DFT results

## trigonal Ni2CoHf2MgSb2As (space group P3m1, no. 156)
Meep, on r2SCAN with the gap of HSE06 results
WGP ER (λ = 365 nm): 46.5 dB
WGP transmittance at 365 nm: 59 %

## cubic AlP
DD-r2SCANH results
calculated electronic band gap: 2.59 eV
measured: band gap = 2.45 eV (300 K)

## orthorhombic SnSrBa (space group Pnma, no. 62), temperature: 300
r²SCAN results
highest principal lattice thermal conductivity (LTC) at 300 K from an r2SCAN phonon BTE calculation: 1.11 W/m·K
isotopically pure average lattice thermal conductivity at 300 K (r2SCAN, BTE): 1.05 W/m·K
four-phonon contribution to the total scattering rate of heat-carrying phonons at 300 K (BTE, r2SCAN): 10.5 %
Λ50 at 300 K (phonon BTE, r2SCAN): 15.2 nm
r2SCAN-BTE κl ∥ a at 300 K: 0.91 W/m·K
lattice thermal conductivity along the b axis at 300 K (BTE, r2SCAN): 1.10 W/m·K

## Li4LuSc3C2O4 (space group R3m)
r²SCAN results
bulk elastic modulus: 134 GPa

## Cs4Mg3Hg3Te8 (space group C2)
r2SCAN+rVV10 results
volume per atom: 37.7 A^3/atom

## Sc3ZrC3O (space group R-3m)
r²SCAN results
ρ_calc: 4.31 g cm⁻³
formation energy with respect to competing phases: 191 meV/atom
cohesive energy: 6.71 eV per atom
density of states at the Fermi level: 0.33 per eV per atom

## RbPaO3 (space group Pm-3m)
HSE results
volume per atom: 16.7 A^3/atom

## trigonal Bi3Mg4Ba2Sb (space group P3m1, no. 156)
r²SCAN results
total magnetic moment per atom: 0.00 μ_B/atom

## trigonal VO2 (space group P-3m1, no. 164)
r²SCAN results
lowest intraband plasma frequency over all polarization directions: 0.32 eV
free-carrier plasma frequency along the direction where it is highest: 2.09 eV
a-axis plasma energy ħω_p: 2.09 eV
Drude plasma frequency for E ∥ b: 2.09 eV
c-axis plasma energy ħω_p: 0.32 eV
RMS Fermi velocity vF,rms: 1.37 10⁵ m/s

## trigonal MoTa2SnSe3S3 (space group P3m1, no. 156)
r²SCAN results
ρ_calc: 7.11 g cm⁻³
formation energy with respect to competing phases: 15 meV/atom
cohesive energy: 5.04 eV per atom
density of states at the Fermi level: 0.33 per eV per atom

## rhombohedral Ti8Hg6PbSrO24 (space group R-3, no. 148), (11-20) surface
r²SCAN results
γ_surf: 0.96 J/m²

## rhombohedral Hf2InKN4 (space group R-3m, no. 166)
HSE results
volume per atom: 13.6 A^3/atom